DFT results

- In₃BN₄ (P6₃mc, No. 186): GFN1-xTB (tight binding) C44 39.02 GPa, νH 0.324
- Hf₂ZrSiC₄ (P3m1, No. 156): PET-OMat-S (machine-learned potential) C44 49.30 GPa, νH 0.362, longitudinal wave velocity of the polycrystalline aggregate 5.375 km/s, vt (polycrystal) 2.501 km/s, elastic-constant Debye temperature TD 341.8 K
- Ti2RhC (R-3m): SevenNet-0 (machine-learned potential) C44 58.53 GPa, νH 0.339, longitudinal wave velocity of the polycrystalline aggregate 6.276 km/s, vt (polycrystal) 3.100 km/s, elastic-constant Debye temperature TD 438.3 K
- TlGaSe₂ (I4/mcm, No. 140): DFT (PBEsol) C44 15.29 GPa, νH 0.286, longitudinal wave velocity of the polycrystalline aggregate 2.792 km/s, vt (polycrystal) 1.528 km/s, elastic-constant Debye temperature TD 172.9 K
- Co₃PdNi₂ (P3m1, No. 156): MACE-MPA-0 (machine-learned potential) C44 89.33 GPa, νH 0.286, longitudinal wave velocity of the polycrystalline aggregate 5.906 km/s, vt (polycrystal) 3.232 km/s, elastic-constant Debye temperature TD 471.0 K
- ZnWN₂ (P6₃/mmc, No. 194): PET-OMat-S (machine-learned potential) C44 18.35 GPa, νH 0.383, longitudinal wave velocity of the polycrystalline aggregate 5.720 km/s, vt (polycrystal) 2.489 km/s, elastic-constant Debye temperature TD 386.8 K
- Hf2RuPdBi2 (I-42d): DFT (PBEsol) C44 50.01 GPa, νH 0.331, longitudinal wave velocity of the polycrystalline aggregate 3.973 km/s, vt (polycrystal) 1.995 km/s, elastic-constant Debye temperature TD 239.2 K
- Ca3IrAl3Si2 (P-62m): PET-OMAD-S (machine-learned potential) C44 77.81 GPa, νH 0.192, longitudinal wave velocity of the polycrystalline aggregate 6.013 km/s, vt (polycrystal) 3.711 km/s, elastic-constant Debye temperature TD 454.1 K
- Y₃RuAl₃Sn₂ (P6̄2m, No. 189): PET-MAD-S 1.6 (machine-learned potential) C44 72.68 GPa, νH 0.218, longitudinal wave velocity of the polycrystalline aggregate 5.040 km/s, vt (polycrystal) 3.025 km/s, elastic-constant Debye temperature TD 355.6 K
- Ti₃Ru₂Pt (P4/mmm, No. 123): PET-OMat-S (machine-learned potential) C44 71.21 GPa, νH 0.366, longitudinal wave velocity of the polycrystalline aggregate 5.236 km/s, vt (polycrystal) 2.406 km/s, elastic-constant Debye temperature TD 326.9 K
- CoPt₂Ni (I4/mmm, No. 139): PET-OMat-S (machine-learned potential) C44 115.4 GPa, νH 0.287, longitudinal wave velocity of the polycrystalline aggregate 4.466 km/s, vt (polycrystal) 2.441 km/s, elastic-constant Debye temperature TD 341.4 K
- RuNi₂Cu (R3m, No. 160): PET-OMat-S (machine-learned potential) C44 78.32 GPa, νH 0.306, longitudinal wave velocity of the polycrystalline aggregate 5.733 km/s, vt (polycrystal) 3.028 km/s, elastic-constant Debye temperature TD 440.5 K
- ordered Hg₀.₇₅Zn₀.₂₅Se (I4̄2m, No. 121): DFT (r2SCAN) C44 23.99 GPa, νH 0.360, longitudinal wave velocity of the polycrystalline aggregate 3.202 km/s, vt (polycrystal) 1.499 km/s, elastic-constant Debye temperature TD 165.9 K
- TaTi₄C₅ (I4/m, No. 87): PET-OMat-S (machine-learned potential) C44 163.0 GPa, νH 0.224, longitudinal wave velocity of the polycrystalline aggregate 8.516 km/s, vt (polycrystal) 5.080 km/s, elastic-constant Debye temperature TD 766.5 K
- Ti₃Ni₁₃ (P6̄m2, No. 187): MEAM (force field) C44 74.21 GPa, νH 0.295
- BaRh₂GeP (I4mm, No. 107): PET-OMat-S (machine-learned potential) C44 28.48 GPa, νH 0.282, longitudinal wave velocity of the polycrystalline aggregate 4.261 km/s, vt (polycrystal) 2.346 km/s, elastic-constant Debye temperature TD 280.9 K
- Mg₃HfAu₄ (P4/mmm, No. 123): PET-OMAD-S (machine-learned potential) C44 58.36 GPa, νH 0.346
- ordered Mg₀.₂₅Hg₀.₅Zn₀.₂₅S (P3m1, No. 156): PET-MAD-S 1.6 (machine-learned potential) C44 15.42 GPa, νH 0.362
- ordered WSe₁.₂₅Te₀.₇₅ (P3m1, No. 156): MACE-MPA-0+D3(BJ) (machine-learned potential) C44 13.34 GPa, νH 0.268
- Y₂Pd₂Al (P4/mbm, No. 127): SevenNet-0 (machine-learned potential) C44 24.59 GPa, νH 0.402, longitudinal wave velocity of the polycrystalline aggregate 4.129 km/s, vt (polycrystal) 1.669 km/s, elastic-constant Debye temperature TD 202.1 K
- ordered Ta₀.₅Nb₀.₅C (P4/nmm, No. 129): MACE-MPA-0 (machine-learned potential) C44 162.4 GPa, νH 0.266, longitudinal wave velocity of the polycrystalline aggregate 7.519 km/s, vt (polycrystal) 4.246 km/s, elastic-constant Debye temperature TD 626.3 K
- Li₂Mn₂TiSe₆ (P3̄1m, No. 162): MACE-MPA-0 (machine-learned potential) C44 18.13 GPa, highest Γ-point phonon frequency of the simulation cell 283.8 cm⁻¹, νH 0.292, longitudinal wave velocity of the polycrystalline aggregate 3.784 km/s, vt (polycrystal) 2.051 km/s, elastic-constant Debye temperature TD 250.9 K
- MgZr₆Sn (P6̄m2, No. 187): PET-OMat-S (machine-learned potential) C44 39.28 GPa, νH 0.322, longitudinal wave velocity of the polycrystalline aggregate 4.745 km/s, vt (polycrystal) 2.434 km/s, elastic-constant Debye temperature TD 287.6 K
- Ru₅Co₃ (P3m1, No. 156): PET-OMat-S (machine-learned potential) C44 119.9 GPa, νH 0.259, longitudinal wave velocity of the polycrystalline aggregate 6.192 km/s, vt (polycrystal) 3.530 km/s, elastic-constant Debye temperature TD 499.2 K